1. La<sub>5</sub>Ir<sub>2</sub>Sn (space group I4/mcm): GGA-PBE total magnetic moment per atom 0.00 μ_B/atom
2. CsRbAt2 (space group P4/mmm): r²SCAN total magnetic moment per atom 0.00 μ_B/atom
3. Co2Fe3Cl14 (space group P1): r2SCAN+rVV10 (remark: the magnetic order is undecided) total magnetic moment per atom 0.00 μ_B/atom
4. LuPb<sub>3</sub> (space group Pm-3m): r²SCAN total magnetic moment per atom 0.00 μ_B/atom
5. cubic magnesium fluorozirconate: PBE0 total magnetic moment per atom 0.00 μ_B/atom
6. LaAu2Ge2 (space group I4/mmm): r²SCAN total magnetic moment per atom 0.00 μ_B/atom
7. LiB (lithium monoboride) (space group C2/m): r²SCAN total magnetic moment per atom 0.00 μ_B/atom
8. MoFeP2 (space group P63/mmc): r²SCAN total magnetic moment per atom 0.00 μ_B/atom
9. CoB<sub>2</sub>O<sub>3</sub>F<sub>2</sub> (space group R32): r2SCAN+U+rVV10 total magnetic moment per atom 0.00 μ_B/atom
10. SrZnHf<sub>2</sub>O<sub>6</sub> (space group R3): r²SCAN total magnetic moment per atom 0.00 μ_B/atom
11. KIr<sub>2</sub>B (space group P4/mmm): r²SCAN total magnetic moment per atom 0.00 μ_B/atom
12. InOCl (space group Pmmn): vdW-DF3-opt2 total magnetic moment per atom 0.00 μ_B/atom